Computed values

| crystal | symmetry | theory | remark | result |
|---|---|---|---|---|
| orthorhombic Mg2AuZn | Cmcm | r²SCAN | - | small-sphere absorption in water over the 400–700 nm range 9.1 μm²/μm³; small-sphere absorption in water over the 700–1350 nm range 2.4 μm²/μm³ |
| orthorhombic Li7OF5 | Cmcm | HSE | - | calculated smallest direct gap 6.29 eV; calculated Eg^SOC 6.28 eV |
| orthorhombic La4Cu5As8 | Amm2 | r²SCAN | - | DOS at the Fermi level 0.15 per eV per atom |
| hexagonal AgSn | P63/mmc | r²SCAN | - | spectral width of the hyperbolic regime 0.00 eV; average interband ε₂ between 800 and 2500 nm 49 |
| tetragonal ScTi2AuN | P4/mmm | r²SCAN | - | V/N 14.8 Å³/atom |
| Rb3LaSb2O8 | P-3m1 | r²SCAN | - | effective mass of conduction electrons within the a–b plane 0.60 m₀; me* along c 0.51 m₀ |
| monoclinic CsSnICl2 | P21/m | r2SCAN+rVV10 | - | hole effective mass along [100] 0.24 m₀; m*h,b 12 m₀; hole effective mass perpendicular to the ab plane 16 m₀ |
| CaPtO3 | Cmcm | r²SCAN | - | mean Bader atomic volume of calcium 10.7 Å^3; mean Bader atomic volume of platinum 12.7 Å^3; mean Bader atomic volume of oxygen 11.2 Å^3 |
| MnPd14Te | Amm2 | r²SCAN | - | magnetization M 0.11 Bohr magnetons per atom |
| Ca8MgPt2 | C2/m | r²SCAN | - | unscreened plasma energy of the conduction electrons 2.68 eV; unscreened plasma energy (minimum over polarisation directions) 2.54 eV; lowest plasmon frequency 9.36 eV; localised surface plasmon Q factor (−ε1/ε2) for 633 nm light 1.1; absorptance averaged over the solar spectrum in the opaque limit 33 %; VLT (10 nm film) 51 % |
| hexagonal Mg15Al | P-6m2 | r²SCAN | - | real part of the relative permittivity at 633 nm -33; ε″(633 nm) 10 |
| tetragonal FePtP | P4/nmm | r²SCAN | - | interband contribution to ε2 at 0.5 eV 44; interband contribution to ε2 at 0.75 eV 37; interband contribution to ε2 at 1 eV 33; interband contribution to ε2 at 1.25 eV 25; interband contribution to ε2 at 1.5 eV 20; interband contribution to ε2 at 2 eV 17 |
| hexagonal TbAgPb | P63mc | r²SCAN | metallic, and in good metals electrons carry most of the heat | bulk-to-shear modulus ratio 1.85; P-wave velocity VP 3.41 km/s; sound velocity vT (shear mode) 1.91 km/s; mean acoustic wave velocity 2.13 km/s; ΘD 218 K; minimum lattice thermal conductivity κ_min 0.47 W/(m·K) |
| monoclinic Cu3Te4 | C2/m | r²SCAN | - | ΔEf 0.02 eV per atom |
| trigonal AgRhIrO6 | P-31c | r²SCAN | - | absolute value of eQV_zz/h at the oxygen nucleus 4.77 MHz; position of the highest-frequency peak in the oxygen NQR spectrum 1.42 MHz |
| TaMn12 | Fmm2 | r²SCAN | - | calculated band-gap energy 0.00 eV |